DFT results

## tetragonal BaLaFe2O5 (#123)
PBEsol+SOC results
magnetic moment per atom: 0.79 μB/atom

## tetragonal VMnNi2 (#139)
DFT-r2SCAN results
remark: doubtful
magnetic moment per atom: 0.61 μB/atom

## monoclinic Cu2Zn2F7 (#12)
DFT-PBEsol results
magnetic moment per atom: 0.09 μB/atom

## trigonal MnBi2O6 (#162), constrained to the MgBi2O6 lattice
r2SCAN+SOC results
magnetic moment per atom: 0.33 μB/atom